DFT results

Q: What does r2SCAN meta-GGA give for an O atom (bonded to 2 Ga and 1 Zn; to 2 Ga and 2 Zn without the defect; 2.49 Å from the defect) at interstitial H (charge +1; as a hydroxyl; nearest metals Zn at 2.2 Å, Zn at 2.4 Å, Zn at 2.5 Å, Ga at 2.7 Å and Zn at 2.9 Å) in a-GaZnO (Ga:Zn = 2:1) (remark: such values missed their lab check; a learned potential made the glass)?
A: The ¹⁷O quadrupole coupling constant (C_Q) is -3.89 MHz and the η (EFG) is 0.86.

Task: estimate the r²SCAN-D4//ωB97X-D3(BJ) result for the reactant-side complex (HfI4 + Si(NH2)3 → HfI3 + SiI(NH2)3, gas phase) (doublet; second reactant: a molecular model of a K centre, which is a threefold Si with an unpaired electron; surface modeled: silicon nitride) (remark: not checked against measurements; strong spin-orbit coupling is left out).
Answer: H(298 K) − ΣH(free reactants, 298 K) -131.8 kJ mol⁻¹

Q: What does r²SCAN-D4/SMD//B3LYP-D4 give for the aqueous cleavage of the Si-N bond of Si(NH2)3-NHSi(NH2)3 (a cluster model of silicon nitride) by acid hydrolysis with H3O⁺ (3 further explicit waters, etchant at 1 mol/L, associative path) (remark: this method missed its lab check; probably overstates the barrier, as another protonated group would leave first; another path, with a much lower barrier, may be taken instead; ωB97M-V's Si-N barriers are far below those from measured etch rates)?
A: The overall free-energy barrier ΔG‡ (25 °C, largest climb from the reactants or any earlier minimum) is 51.2 kJ mol⁻¹ and the log₁₀(k_TST/s⁻¹) per bond (25 °C, [etchant] = 1 M) is 3.8.

Task: estimate the r²SCAN + transition-state theory result for O vacancy in amorphous In–Ga–Zn–O with a cation ratio In:Ga:Zn of 1:2:1 (sample #5, 171 atoms) (remark: a learned potential made the glass; not checked against measurements; corrected for the glass's own relaxation).
Answer: effective activation energy of defect diffusion, charge state +2, 100 to 400 °C 1.56 eV and log₁₀(D₀ / cm² s⁻¹) for charge state +2, 100–400 °C -1.3

Q: What does transition-state theory with Eckart tunneling on ωB97M-V//ωB97X-D3(BJ) give for the gas-phase ligand exchange Ir(acac)(cod) + SiH2Cl2 → Ir(cod)Cl + SiH2ClOC(CH3)(CHC(CH3)(O)) (acac: acetylacetonate, cod: 1,5-cyclooctadiene) (remark: not checked against measurements)?
A: The log10 of the bimolecular rate constant in cm³/(molecule·s) at 100 °C (high-pressure limit) is -24.3, the log10 of the bimolecular rate constant in cm³/(molecule·s) at 200 °C (high-pressure limit) is -22.5, the log10 of the bimolecular rate constant in cm³/(molecule·s) at 300 °C (high-pressure limit) is -21.3 and the log10 of the bimolecular rate constant in cm³/(molecule·s) at 400 °C (high-pressure limit) is -20.5.

Q: What does rev-vdW-DF2//r²SCAN+rVV10 give for H2Se on the hydroxylated (-111) facet of monoclinic-phase ZrO2 bearing 4.5 bridging OH nm⁻² (molecular adsorption, coverage 0.75 nm⁻²) (remark: not checked against measurements; at best metastable, as a reacted form is lower in r2SCAN+rVV10)?
A: The E_ads (negative for stable adsorption) is -0.59 eV.

Q: What does r²SCAN + Boltzmann transport give for Si-terminated C54 TiSi2(011) with a flat, clean surface (cut with its top layer 0.96 Å above the next (Ti) layer, primitive surface cell, with a the shortest axis and c the longest) (remark: this method missed its lab check on pure metals)?
A: The diffuse scattering fraction 1 - p (0 for specular scattering) is 0.345, the (ρ_film − ρ0)·t/2 for a thick film with two identical surfaces, averaged over current directions is 8.36 μΩ cm nm, the surface-scattering contribution to the resistivity–thickness product per surface, thick-film limit, current along [100] is 5.35 μΩ cm nm, the surface-scattering contribution to the resistivity–thickness product per surface, thick-film limit, current along [01-1] is 11.36 μΩ cm nm, the complement of the specularity parameter, 1 - p, before structural relaxation (0 for specular scattering) is 0.307 and the (ρ − ρ_bulk)·d per surface of a thick film in the fully diffuse limit is 24.20 μΩ cm nm.

Task: estimate the r2SCAN meta-GGA result for TaN [P-6m2] (WC-type structure, in uniaxial strain normal to (11-20), lateral lattice held).
Answer: minimum eigenvalue of the acoustic tensor at 21% tensile strain 32.6 GPa

Task: estimate the rev-vdW-DF2 result for CCOH* on Ir(211).
Answer: minimum bond length from adsorbed-species carbon to surface iridium 2.04 Å, C–C bond length in the adsorbate 1.46 Å, C-O bond length of the adsorbed species 1.36 Å and O-H bond length of the adsorbed species 0.98 Å

Task: estimate the r2SCAN meta-GGA result for an O atom (bonded to 2 In and 2 Zn; 2.65 Å from the defect) at an O vacancy holding two H (charge +2; as one H on metal and a hydroxyl; the missing O was bonded to 3 In and 1 Zn; nearest metals Zn at 1.9 Å, In at 2.1 Å, In at 2.2 Å, In at 2.4 Å and In at 3.6 Å) in amorphous In-Ga-Zn oxide (In:Ga:Zn = 4:1:1) (remark: such values missed their lab check; a learned potential made the glass).
Answer: ¹⁷O quadrupole coupling constant (C_Q) 2.47 MHz and η (EFG) 0.39

Task: estimate the HSE06 hybrid DFT result for monoclinic (P21/c) Hf0.5Zr0.5O2 with Al on 12.5% of the cation sites and Ta on 12.5% of the cation sites (stress-free, one quasi-random Hf12Zr12Al4Ta4O64 cell) (remark: not checked against measurements).
Answer: shortest lattice parameter of the pseudocubic cell 5.071 Å, middle pseudocubic lattice parameter 5.079 Å and length of the longest pseudocubic cell edge 5.302 Å

Task: estimate the PBE0-D3(BJ)//ωB97X-D3(BJ) result for the gas-phase dissociation W(CO)5(NCMe) → W(CO)5 + MeCN (NCMe: acetonitrile) (remark: not checked against measurements).
Answer: bond dissociation energy D_0 1.55 eV